When In2SnSe3 (space group P21/m) is calculated with r2SCAN+rVV10, the shear modulus is 12.1 GPa, the Young's modulus is 31.5 GPa, the Poisson ratio is 0.30, the density is 5.66 g/cm³, the hydrostatic bulk modulus is 25.1 GPa and the universal anisotropy index is 3.1.

We ran r2SCAN on Ti7Al6 (space group R-3m) and found that its plasma frequency is 2.06 eV, its rms Fermi velocity is 2.13 ×10⁵ m/s, its resistivity times mean free path is 26.8 ×10⁻¹⁶ Ω m², its lowest plasma frequency is 1.60 eV, its highest plasma frequency is 2.25 eV and its resistivity times mean free path along best axis is 22.1 ×10⁻¹⁶ Ω m².

We ran r2SCAN on AgBS4O14 (space group P21/c) and found that its electron density of states mass is 0.69 m_e, its effective density of conduction states at 300 K is 1.4e+19 per cm³, its distance to the next conduction band is 0.61 eV, its hole density of states mass is 25 m_e, its effective density of valence states at 300 K is 3.2e+21 per cm³ and its distance to the next valence band is 0.00 eV.

We ran r2SCAN+rVV10 on LaYGeS (space group R3m) and found that its field gradient Vzz (La) is 0.94 ×10²¹ V/m², its field gradient's asymmetry (La) is 0.00, its quadrupole coupling size (La) is 4.70 MHz, its highest NQR line (La) is 1.01 MHz, its field gradient Vzz (Y) is 0.68 ×10²¹ V/m² and its field gradient's asymmetry (Y) is 0.00.

When In3VO7 (space group Cmcm) is calculated with r2SCAN, the field gradient Vzz (V) is -7.55 ×10²¹ V/m², the field gradient's asymmetry (V) is 0.38, the quadrupole coupling size (V) is 9.49 MHz and the highest NQR line (V) is 2.00 MHz.

We ran r2SCAN+U on K2CaNiF6 (space group Fm-3m) and found that its distance to the next valence band of its spin is 0.00 eV.

We ran r2SCAN on Sr(OH)F (strontium hydroxide fluoride) (space group Pmn21) and found that its electron effective mass is 0.51 m_e.

When SrCaCo(PO4)2 (space group P-1) is calculated with r2SCAN+U, the mean Bader charge (Sr) is 1.71 e, the mean Bader charge (Ca) is 1.63 e, the mean Bader charge (Co) is 1.45 e, the mean Bader charge (P) is 3.87 e and the mean Bader charge (O) is -1.56 e.